Simulation summary

[r2SCAN with HSE06 band edges] GaAs, Cr_i center, optimal growth conditions for doping, Cr at -0.07 eV on a chemical-potential scale where the pure element is 0 (remark: a lower state may be missing; not checked against measurements): formation energy (charge +2, Fermi level at VBM) = 1.35 eV, formation energy (charge +1, Fermi level at VBM) = 1.32 eV, ΔHf (EF = E_VBM + Eg/2) = 2.00 eV
[r2SCAN with HSE06 band edges] diamond cubic Si (space group Fd-3m), Zr on Si's site, in the growth that favours it most, with chemical potentials relative to the elements of -1.99 eV for Zr and 0 eV for Si (remark: not checked against measurements): formation energy (charge +2, Fermi level at VBM) = 3.68 eV, formation energy (charge 0, Fermi level at VBM) = 3.94 eV, formation energy (charge -1, Fermi level at VBM) = 5.62 eV, formation energy (charge -2, Fermi level at VBM) = 7.01 eV, ΔHf (EF = E_VBM + Eg/2) = 3.94 eV
[r2SCAN with HSE06 band edges] CuAu-ordered Ga0.5Al0.5As, Mn_Ga center, alloy with ordered site occupancies, growth conditions best suited to forming the defect, μ_Mn − μ_Mn(elemental) = -0.51 eV, μ_Ga − μ_Ga(elemental) = -0.39 eV (remark: not checked against measurements): formation energy (charge 0, Fermi level at VBM) = 1.21 eV, formation energy (charge -1, Fermi level at VBM) = 1.49 eV, ΔHf (EF = E_VBM + Eg/2) = 0.56 eV
[r2SCAN with HSE06 band edges] MgAl2O4 spinel (space group Fd-3m), interstitial As, in the growth that favours it most, with chemical potentials relative to the elements of 0 eV for As (remark: a lower state may be missing; not checked against measurements): formation energy (charge +2, Fermi level at VBM) = 1.35 eV, formation energy (charge +1, Fermi level at VBM) = 5.30 eV, formation energy (charge 0, Fermi level at VBM) = 9.34 eV, formation energy (charge -1, Fermi level at VBM) = 14.52 eV, formation energy (charge -2, Fermi level at VBM) = 20.54 eV, ΔHf (EF = E_VBM + Eg/2) = 8.54 eV
[r2SCAN with HSE06 band edges] HfSiO4 (space group I4_1/amd, #141), Y_Hf center, best-case growth conditions for incorporation, μ_Y = -8.58 eV and μ_Hf = -9.45 eV with the elemental standard states as zero (remark: not checked against measurements): formation energy (charge +1, Fermi level at VBM) = 2.56 eV, formation energy (charge -1, Fermi level at VBM) = 3.02 eV, ΔHf (EF = E_VBM + Eg/2) = -0.60 eV
[HSE06] sapphire (Al2O3), Rh_Al center, μi = μi(pure element) for every species (remark: a hybrid suits this metal reservoir poorly; not checked against measurements): formation energy (charge -2, Fermi level at VBM) = 17.53 eV, formation energy (charge -4, Fermi level at VBM) = 32.87 eV
[r2SCAN with HSE06 band edges] ordered Hf0.5Zr0.5O2 (space group Cmmm, #65), Mg_Zr center, best-case growth conditions for incorporation, μ_Mg = -4.85 eV and μ_Zr = -9.04 eV with the elemental standard states as zero (remark: the host itself is unstable; the chemical potentials are unsure; not checked against measurements): formation energy (charge +1, Fermi level at VBM) = 3.13 eV, formation energy (charge -2, Fermi level at VBM) = 5.07 eV, ΔHf (EF = E_VBM + Eg/2) = -0.23 eV
[r2SCAN with HSE06 band edges] monoclinic HfO2, H_i center, optimal growth conditions for doping, H at -0.71 eV on a chemical-potential scale where the pure element is 0 (remark: a lower state may be missing; not checked against measurements): formation energy (charge +1, Fermi level at VBM) = -1.81 eV, formation energy (charge -1, Fermi level at VBM) = 6.00 eV, ΔHf (EF = E_VBM + Eg/2) = 1.03 eV
[r2SCAN with HSE06 band edges] ZrO2 (space group Pca2_1, #29), Ru_Zr center, best-case growth conditions for incorporation, μ_Ru = 0 eV and μ_Zr = -7.6 eV with the elemental standard states as zero (remark: not checked against measurements): formation energy (charge -3, Fermi level at VBM) = 12.70 eV, formation energy (charge -4, Fermi level at VBM) = 16.89 eV, ΔHf (EF = E_VBM + Eg/2) = 1.46 eV
[r2SCAN with HSE06 band edges + a hydrogenic model with r2SCAN's band mass] 3C-SiC (space group F-43m, #216), B_Si center, best-case growth conditions for incorporation, μ_B = -0.16 eV and μ_Si = -0.59 eV with the elemental standard states as zero (remark: not checked against measurements): formation energy (charge 0, Fermi level at VBM) = 2.85 eV
[r2SCAN with HSE06 band edges] Ge, Pd_Ge center, best-case growth conditions for incorporation, μ_Pd = -0.84 eV and μ_Ge = 0 eV with the elemental standard states as zero (remark: an unsure finite-size correction; not checked against measurements): formation energy (charge 0, Fermi level at VBM) = 1.67 eV, formation energy (charge -1, Fermi level at VBM) = 2.13 eV, formation energy (charge -2, Fermi level at VBM) = 2.89 eV, ΔHf (EF = E_VBM + Eg/2) = 1.67 eV
[r2SCAN+rVV10 with HSE06 band edges] α-GeTe (space group R3m, #160), Ir_Ge center, best-case growth conditions for incorporation, μ_Ir = -1.45 eV and μ_Ge = -0.08 eV with the elemental standard states as zero (remark: not checked against measurements): formation energy (charge +1, Fermi level at VBM) = 2.08 eV, formation energy (charge -2, Fermi level at VBM) = 3.14 eV, formation energy (charge -3, Fermi level at VBM) = 3.38 eV, ΔHf (EF = E_VBM + Eg/2) = 2.30 eV
[r2SCAN with HSE06 band edges] zinc-blende GaP (space group F-43m), interstitial Al, in the growth that favours it most, with chemical potentials relative to the elements of -0.44 eV for Al (remark: a lower state may be missing; the guest may have taken a host atom's site; not checked against measurements): formation energy (charge +1, Fermi level at VBM) = 2.33 eV, ΔHf (EF = E_VBM + Eg/2) = 3.46 eV
[r2SCAN with HSE06 band edges] alpha-Ga2O3 (space group R-3c), As on O's site, in the growth that favours it most, with chemical potentials relative to the elements of 0 eV for As and -2.85 eV for O (remark: not checked against measurements): formation energy (charge +2, Fermi level at VBM) = -0.08 eV, formation energy (charge +1, Fermi level at VBM) = 2.29 eV, formation energy (charge 0, Fermi level at VBM) = 5.69 eV, formation energy (charge -1, Fermi level at VBM) = 9.03 eV
[r2SCAN+rVV10 with HSE06 band edges] monoclinic As2Se3 (space group P2_1/c, #14), La_As center, Wyckoff site 4e with 3 Se neighbors at an average distance of 2.42 Å, under the growth conditions most favorable to the defect, Δμ_La = -5.65 eV and Δμ_As = 0 eV relative to the elemental phases (remark: not checked against measurements): formation energy (charge +2, Fermi level at VBM) = 0.47 eV, formation energy (charge +1, Fermi level at VBM) = 1.04 eV, formation energy (charge 0, Fermi level at VBM) = 1.19 eV, ΔHf (EF = E_VBM + Eg/2) = 1.19 eV
[r2SCAN with HSE06 band edges] ordered Ge0.25Si0.75 (space group P-4m2, #115), Fe_Ge center, alloy with ordered site occupancies, growth conditions best suited to forming the defect, μ_Fe − μ_Fe(elemental) = -0.84 eV, μ_Ge − μ_Ge(elemental) = 0 eV (remark: not checked against measurements): formation energy (charge 0, Fermi level at VBM) = 3.28 eV, formation energy (charge -1, Fermi level at VBM) = 3.98 eV, formation energy (charge -2, Fermi level at VBM) = 5.15 eV, ΔHf (EF = E_VBM + Eg/2) = 3.28 eV
[r2SCAN with HSE06 band edges] B-Ta2O5 (space group C2/c), C on Ta's site, in the growth that favours it most, with chemical potentials relative to the elements of -1.89 eV for C and -8.07 eV for Ta (remark: not checked against measurements): formation energy (charge +3, Fermi level at VBM) = -0.74 eV, formation energy (charge +2, Fermi level at VBM) = 0.42 eV, formation energy (charge 0, Fermi level at VBM) = 3.26 eV, formation energy (charge -1, Fermi level at VBM) = 4.38 eV, ΔHf (EF = E_VBM + Eg/2) = 2.01 eV
[r2SCAN with HSE06 band edges] ferroelectric NbLiO3 (space group R3c, #161), W_Li center, best-case growth conditions for incorporation, μ_W = 0 eV and μ_Li = -2.22 eV with the elemental standard states as zero (remark: not checked against measurements): formation energy (charge +4, Fermi level at VBM) = -13.30 eV, formation energy (charge +3, Fermi level at VBM) = -9.70 eV, formation energy (charge +2, Fermi level at VBM) = -6.00 eV, formation energy (charge +1, Fermi level at VBM) = -2.18 eV, formation energy (charge 0, Fermi level at VBM) = 1.83 eV, formation energy (charge -1, Fermi level at VBM) = 5.80 eV
[r2SCAN+rVV10 with HSE06 band edges] 2H-WS2, C_W center, best-case growth conditions for incorporation, μ_C = 0 eV and μ_W = -2.74 eV with the elemental standard states as zero (remark: not checked against measurements): formation energy (charge +1, Fermi level at VBM) = 5.33 eV, formation energy (charge 0, Fermi level at VBM) = 5.18 eV, formation energy (charge -1, Fermi level at VBM) = 5.86 eV, formation energy (charge -2, Fermi level at VBM) = 7.19 eV, ΔHf (EF = E_VBM + Eg/2) = 5.07 eV
[HSE06] zinc-blende Ge0.5Si0.5 (space group F-43m, #216), Ca_Ge center, μi = μi(pure element) for every species (remark: not checked against measurements): formation energy (charge -2, Fermi level at VBM) = 4.20 eV
[r2SCAN with HSE06 band edges + a hydrogenic model with r2SCAN's band mass] wurtzite ZnO (space group P63mc), Zr on Zn's site, in the growth that favours it most, with chemical potentials relative to the elements of -4.68 eV for Zr and 0 eV for Zn (remark: not checked against measurements): formation energy (charge +1, Fermi level at VBM) = -0.90 eV, formation energy (charge 0, Fermi level at VBM) = 1.61 eV
[r2SCAN with HSE06 band edges] InAl7N8 (space group Cm), interstitial Ar, an ordered alloy, in the growth that favours it most, with chemical potentials relative to the elements of 0 eV for Ar (remark: a lower state may be missing; an unsure finite-size correction; not checked against measurements): formation energy (charge +2, Fermi level at VBM) = 6.56 eV
[r2SCAN with HSE06 band edges] rutile MgF2, Cu_i center, optimal growth conditions for doping, Cu at 0 eV on a chemical-potential scale where the pure element is 0 (remark: a lower state may be missing; not checked against measurements): formation energy (charge +1, Fermi level at VBM) = -1.49 eV, formation energy (charge 0, Fermi level at VBM) = 6.22 eV, formation energy (charge -1, Fermi level at VBM) = 13.97 eV, ΔHf (EF = E_VBM + Eg/2) = 3.24 eV
[r2SCAN+rVV10 with HSE06 band edges] CdI2-type HfS2, Ta_Hf center, best-case growth conditions for incorporation, μ_Ta = -2.12 eV and μ_Hf = -3.91 eV with the elemental standard states as zero (remark: not checked against measurements): formation energy (charge +1, Fermi level at VBM) = -0.80 eV, formation energy (charge -1, Fermi level at VBM) = 2.32 eV, ΔHf (EF = E_VBM + Eg/2) = 0.13 eV
[r2SCAN with HSE06 band edges] Cu2O (space group Pn-3m), Ge on Cu's site, in the growth that favours it most, with chemical potentials relative to the elements of -2.31 eV for Ge and 0 eV for Cu (remark: not checked against measurements): formation energy (charge +1, Fermi level at VBM) = 2.12 eV, formation energy (charge 0, Fermi level at VBM) = 3.58 eV, formation energy (charge -1, Fermi level at VBM) = 4.82 eV, ΔHf (EF = E_VBM + Eg/2) = 3.14 eV
[r2SCAN with HSE06 band edges] MgO, La_Mg center, best-case growth conditions for incorporation, μ_La = -0.37 eV and μ_Mg = -0.07 eV with the elemental standard states as zero (remark: not checked against measurements): formation energy (charge +1, Fermi level at VBM) = -0.78 eV, ΔHf (EF = E_VBM + Eg/2) = 2.49 eV
[r2SCAN with HSE06 band edges] rhombohedral YOF (space group R-3m), La on Y's site, in the growth that favours it most, with chemical potentials relative to the elements of 0 eV for La and -0.19 eV for Y (remark: not checked against measurements): formation energy (charge 0, Fermi level at VBM) = 0.34 eV, formation energy (charge -1, Fermi level at VBM) = 6.42 eV, ΔHf (EF = E_VBM + Eg/2) = 0.34 eV
[r2SCAN+rVV10 with HSE06 band edges] InSb, La_In center, best-case growth conditions for incorporation, μ_La = -2.61 eV and μ_In = 0 eV with the elemental standard states as zero (remark: an unsure finite-size correction; not checked against measurements): formation energy (charge +2, Fermi level at VBM) = 2.43 eV, formation energy (charge 0, Fermi level at VBM) = 2.04 eV, ΔHf (EF = E_VBM + Eg/2) = 2.04 eV
[r2SCAN with HSE06 band edges + a hydrogenic model with r2SCAN's band mass] wurtzite GaN (space group P63mc), Hf on Ga's site, in the growth that favours it most, with chemical potentials relative to the elements of -2.63 eV for Hf and 0 eV for Ga (remark: not checked against measurements): formation energy (charge 0, Fermi level at VBM) = 2.05 eV
[r2SCAN with HSE06 band edges] β-Si3N4, B_N center, 2c site, 3 Si neighbors, mean distance 1.73 Å, chemical potentials giving the lowest formation energy: Δμ(B) = -0.51 eV, Δμ(N) = -2.23 eV (elemental references) (remark: not checked against measurements): formation energy (charge +2, Fermi level at VBM) = 1.58 eV, formation energy (charge +1, Fermi level at VBM) = 1.97 eV, formation energy (charge 0, Fermi level at VBM) = 2.96 eV, formation energy (charge -1, Fermi level at VBM) = 6.54 eV, formation energy (charge -2, Fermi level at VBM) = 11.48 eV, ΔHf (EF = E_VBM + Eg/2) = 2.96 eV
[r2SCAN+rVV10 with HSE06 band edges] 3R-MoS2, As_i center, optimal growth conditions for doping, As at 0 eV on a chemical-potential scale where the pure element is 0 (remark: a lower state may be missing; not checked against measurements): formation energy (charge +2, Fermi level at VBM) = 3.23 eV, formation energy (charge +1, Fermi level at VBM) = 3.66 eV, formation energy (charge 0, Fermi level at VBM) = 4.50 eV, formation energy (charge -1, Fermi level at VBM) = 4.96 eV, ΔHf (EF = E_VBM + Eg/2) = 4.25 eV
[r2SCAN with HSE06 band edges] ZnInGaO4 (space group R3m), Sb on Ga's site, in the growth that favours it most, with chemical potentials relative to the elements of -0.29 eV for Sb and -2.16 eV for Ga (remark: not checked against measurements): formation energy (charge +2, Fermi level at VBM) = -3.37 eV, formation energy (charge 0, Fermi level at VBM) = 1.78 eV